Calculations on the Sn_Ni defect at the Σ9 (221)[1-10] symmetric tilt GB in CsCl-type NiAl (areal solute density 1.35 atoms/nm²) with RPBE (remark: not checked against measurements; a lower structure may exist) yield a ΔE_seg, most stable site, referenced to the like site in bulk NiAl (negative for binding) of -1.70 eV.
Calculations on the reaction Ge-S + NH3 → Ge-NH2 + H-S of one molecule with one Ge-S bond in a-GeS2 (for one representative 2.22 Å Ge–S bond, attacked Ge coordinated by 4 S, leaving S by 2 Ge, Ge–S–Ge angle 100°) with transition-state theory on r2SCAN+rVV10 (remark: not checked against measurements; a learned potential made the glass; other bonds change too; may be several orders of magnitude too high; the highest of 2 saddles; no tunnelling or back reaction) yield a common logarithm of the rate per bond in s⁻¹ at sorption equilibrium with 1 bar of gas at 25 °C of -15.3.
Calculations on the aqueous cleavage of the Si-Si bond of Si(OH)3-SiH2PH2 (a cluster model of phosphorus-doped silicon) by OH⁻ (3 further explicit waters, etchant at 1 mol/L, associative path) with LC-ωPBE-D3(BJ)/SMD//B3LYP-D4 (remark: this method missed its lab check; the change with temperature is unreliable) yield a log₁₀(k_TST/s⁻¹) per bond (80 °C, [etchant] = 1 M) of 4.4.
Calculations on Sb migration by the interstitial mechanism in zinc-blende GaP [F-43m] (path: the lowest for long-range travel, charge -1) with DFT-HSE06 (remark: not checked against measurements) yield an activation energy for migration of 1.78 eV.
Calculations on the reaction MoO2(acac)2* → MoO2(CH3C(O)CHC(CH2)O)(acac)* + H* on Mo(321) (acac: acetylacetonate) with rev-vdW-DF2 (remark: this method puts whole depositions too far uphill) yield a reaction energy relative to isolated adsorbed species, without coadsorbate interactions of -1.48 eV.
With DFT-PBEsol, we obtain for substitutional H on the O site in an a-HfO2/a-SiO2 stack between TiN(001) electrodes with an excess of 1.7 O per nm² (2.1 Å from the electrode's outer plane at interface 2 (with the amorphous SiO2), at a site bonded to 1 Si + 1 Ti, 8.6×10¹³ per cm²) (remark: one site in one model; not checked against measurements) a defect formation energy at the electrode Fermi level, referenced to H2 and O2 molecules of 3.98 eV.
With r2SCAN ΔSCF, we obtain for the Be_Ga–As_Ga complex in GaAs (charge +1, atom: Be with 4 As at 2.27 to 2.34 Å, part of the defect) (remark: such values missed their lab check, which had only other elements; one k-point can split like atoms by about 0.3 eV; less sure, as charge may have moved towards the hole) a ΔEB(Be 1s) relative to Be_Ga (q = -1) of 0.53 eV.
Calculations on Ru(acac)2(CO)2 adsorbed on Ru(0001) precovered with 12.6 Si per nm² (1.59 nm² cell, acac: acetylacetonate) with rev-vdW-DF2 (remark: the surface itself rearranges; an adsorbed state may be short-lived; the layer has a lower arrangement that the search missed; the search may have missed a lower arrangement of the layer) yield a q_ads (Bader) of -1.49 e and an adsorption-induced work function shift Δφ of -0.29 eV.
Calculations on Zn at the Σ9 (114)[1-10] symmetric tilt grain boundary in bcc W (areal solute density 1.17 atoms/nm²) with RPBE (remark: the same calculation in r2SCAN missed its lab check) yield a strongest-binding-site segregation energy, relative to the most stable site in bulk W (negative if bound) of -0.76 eV.
With PBEsol on rescaled r2SCAN geometries, we obtain for an isolated 1.39 nm thick (0001) slab of Ti [#194] (6 atomic layers thick, [11-20] transport direction, T = 300 K) (remark: not checked against measurements; functionals differ widely on its moments) a ballistic conductance per width G/W at -0.2 eV relative to the Fermi level of 16.0 G₀/nm, a ballistic conductance per width G/W at -0.1 eV relative to the Fermi level of 16.1 G₀/nm, a ballistic conductance per width G/W at +0.1 eV relative to the Fermi level of 17.0 G₀/nm and a ballistic conductance per width G/W at +0.2 eV relative to the Fermi level of 18.2 G₀/nm.
With rev-vdW-DF2, we obtain for an ordered monolayer of the alcohol C10H5F17O (R-OH → RO* + H*, R = 1H,1H,2H,2H-perfluorodecyl, H* on a surface anion) on bare monoclinic ZrO2(001) (3.73 molecules per nm², 1 per cell) (remark: this kind of calculation missed its lab check; such changes were mostly too negative; the surface may rebuild to a lower form) a change in work function after coating, taken as the vacuum-level step with band bending neglected of 0.70 eV.
With r2SCAN ΔSCF, we obtain for an In atom (with a share of the trapped electrons; neighbours O at 2.22, 2.22, 2.25, 2.50 and 2.58 Å; nearest metal In at 2.86 Å; 1.9 Å from the defect) at an O vacancy (charge 0; the missing O was bonded to 2 In and 2 Zn; nearest metals In at 1.9 Å, In at 1.9 Å, Zn at 2.2 Å, Zn at 2.3 Å and Ga at 3.4 Å) in melt-quenched amorphous InGaZnO4 (quench rate 3 K/ps) (remark: not checked against measurements; a learned potential made the glass) a ΔBE(In 3d) relative to the In mean in the defect-free film of 0.28 eV.
With PBE0-D3(BJ)/SMD//B3LYP-D4, we obtain for Si–N bond cleavage in Si(CH2SiH3)(OH)2-NHSiH3 (SiCN cluster model) by two HF molecules in aqueous solution (3 extra explicit H2O, [preassociated etchant] = 1 M, associative mechanism) (remark: this method missed its lab check; the change with temperature is unreliable; ωB97M-V's Si-N barriers are far below those from measured etch rates) a base-10 logarithm of the per-bond Eyring rate in s⁻¹ at 80 °C and a pre-associated etchant concentration of 1 mol L⁻¹ of 4.7.
With PBEsol ΔSCF on r2SCAN+rVV10 geometries, we obtain for a surface F atom (bonded to Al; 0.1 Å below the adsorbate-free surface's top heavy atom; F-Al 1.67 Å) beside intact adsorbed HCl on AlN(0001), with three F for every four top Al atoms (coverage 1.00 per nm²) (remark: its lab check passed, but had no case like this; the slab has an unscreened polarization field; the slab's own field lowers the top's lines by roughly 0.55 eV against the substrate's; at best metastable, as a reacted form is lower; a bond of the surface opens) an EB(F 1s) (adsorbate-free surface E_vac = 0, calibrated to one experimental line) of 690.38 eV.
Calculations on Au at the Ru(0001)/O-terminated α-quartz SiO2(0001) coincidence interface (area per solute 0.82 nm², supercell with 13:4 surface cells, rotation angle 13.9°, in-plane strains in SiO2 of -0.9% and -0.9%) with DFT-r2SCAN (remark: not checked against measurements; an idealized interface, with no sites tried inside the SiO2; the fracture surfaces are metastable; the bare oxygen-rich face may have a lower form) yield a solute free-surface segregation energy, Ru fracture surface vs bulk Ru substitutional site (negative if favourable) of -1.75 eV.
Calculations on an ordered monolayer of the carboxylic acid C12H24O2 (R-COOH → RCOO* + ½ H2, R = undecyl) on adsorbate-free Au(111) surface (4.58 molecules/nm², 1 per cell) with r2SCAN+rVV10 on rev-vdW-DF2 geometries (remark: this kind of calculation missed its lab check; such changes were mostly too negative; without the herringbone reconstruction) yield a work function shift ΔΦ on coating of -0.68 eV.
Calculations on Sn_Al substitution at the (112)[1-10] STGB in θ-CuAl2 (areal solute density 1.21 atoms/nm²) with DFT-r2SCAN (remark: may include another fault beside the boundary; a lower structure may exist) yield a minimum Sn-Cu distance of 2.57 Å, a minimum Sn-Al distance of 2.75 Å and a Δδn (normal expansion, relative to clean GB) of 0.08 Å.
Calculations on the gas-phase dissociation VPhCl3 → VCl3 + Ph with B2GP-PLYP-D3(BJ)//ωB97X-D3(BJ) (remark: not checked against measurements) yield a 0 K bond dissociation energy of 2.57 eV.
With CCSD(T)//ωB97X-D3(BJ), we obtain for the gas-phase dissociative electron attachment e⁻ + ScH(NMe2)2 → ScH(NMe2) + NMe2⁻ (remark: not checked against measurements) a thermochemical reaction threshold ΔE(0 K) of 3.53 eV.
Calculations on an Al atom (bonded to 5 O at 1.82 to 2.06 Å; 2.3 Å from the defect's centre; 5.5 Å into the amorphous Al2O3 from the other interface) at an O vacancy (charge +2; 4.2 Å into the amorphous Al2O3 from the interface) in a stack of a-Al2O3 on a-In3GaZn2O8 with r2SCAN ΔSCF on HSE06 geometries (remark: atoms' shifts narrowly missed their lab check; one small model of the interface; includes a wider rearrangement of the stack; an unsure alignment; the frozen core made Al's shifts 12% off in test molecules) yield an Al 2p XPS peak shift toward higher binding energy from the average position inside the amorphous Al2O3 before the defect is introduced of 0.93 eV.
Calculations on the Te_Si–Te_Si complex in Si (global-minimum configuration found for each charge state) with DD-r2SCAN yield a defect relaxation volume in charge state +2 at EF = E_VBM of 26.6 Å³, a charge-state +2 relaxation volume, Fermi level pinned to the conduction band edge of 21.2 Å³, a gradient of formation energy against tensile biaxial strain, (001) plane, charge +2, p-type limit (EF at VBM) of -208 meV/%, a dE_f/dε for uniaxial stress ∥ [110] (ε > 0 in tension, q = +2, EF = E_VBM, min. over orientations) of -123 meV/% and a maximum strain derivative of the defect formation energy over orientations, uniaxial tension along [110], charge state +2, Fermi level at the VBM of -72 meV/%.
With RPBE//rev-vdW-DF2, we obtain for TiCpCl3 adsorbed on Si/Ti-terminated C54-TiSi2(131) (axes a < b < c) (remark: the same calculation in rev-vdW-DF2 missed its lab check on binding energies; some starts fell apart, so it may be short-lived) a ΔG_ads (harmonic approximation, 200 °C, 10 Pa) of 0.48 eV, a ΔG_ads (harmonic approximation, 300 °C, 10 Pa) of 0.77 eV and a ΔG_ads (harmonic approximation, 400 °C, 10 Pa) of 1.05 eV.
With LC-ωPBE-D3(BJ)/SMD//B3LYP-D4, we obtain for the reaction SiF3-OGa(OH)2(H2O) + H2O assisted by H3PO4 (aqueous Si–O cleavage, Ga silicate cluster model) (microsolvated by 3 extra waters, 1 mol/L etchant, associative route) (remark: this method missed its lab check; the vibrations don't confirm a saddle; includes the metal's uptake of water; the metal may hold too few waters; forms with a further bridge, which can be much lower, were left out) a relative Gibbs energy of TS3 (Si-O scission and H transfer, 25 °C, separated reactants = 0) of 17.1 kJ mol⁻¹.
With rev-vdW-DF2//r2SCAN+rVV10, we obtain for the ligand transfer F* + Zn(C2H5)2 → C2H5* + ZnF(C2H5), which hands C2H5 to a top Al atom (originally bonded to 5 F) on amorphous AlF3 (1.39 nm² cell) (remark: r2SCAN+rVV10 missed its lab check on barriers; a lower path may exist; one site of one small amorphous model; the barrier may be largely the molecule's release from another site; the saddle may be that of another motion) an intrinsic barrier from the adsorbed state of 0.85 eV, a transition state energy with respect to the separated reactants of 0.14 eV and an ETS − E_products(ads) of 0.04 eV.